Crystal  Symmetry  Method  d_max from Cr to its first coordination shell [Å]
Ca2CrP3  P-1, No. 2  DFT-r2SCAN  2.226